(100) VMoRu surface (P4/nmm, tetragonal), 12.1 Å film
functional: r²SCAN
E_vac − EF: 3.83 eV

SrZnGa2Sn (Imm2, orthorhombic)
functional: PET-OMat-S (machine-learned potential)
enthalpy of formation: -0.38 eV per atom

NaSrGaF6 (P312, trigonal), oxygen on the fluorine site (O_F), 16.7% O
functional: SCAN
remark: doubtful
calculated widest DOS gap near the Fermi level EF: 3.298 eV

lanthanum yttrium oxide (Pmn21, orthorhombic)
functional: MACE-MPA-0 (machine-learned potential)
cell volume per atom: 14.6 Å³/atom

Ca2Ga6SiGe (Amm2, orthorhombic)
functional: r²SCAN
density of states N(E) averaged over approximately EF ± 0.4 eV: 0.246 states/eV per atom

La3In2, (010) surface slab, about 7 Å thick, with Ga for the outermost In
functional: v2-sregTM
E_vac − EF: 3.90 eV

Ti3CuAg2S8 (R-3m)
functional: PBEsol
cell volume per atom: 18.6 Å³/atom

Ta4V2MnCo5 (Amm2)
functional: r²SCAN
avg. distance from Co to its 12 NNs: 2.618 Å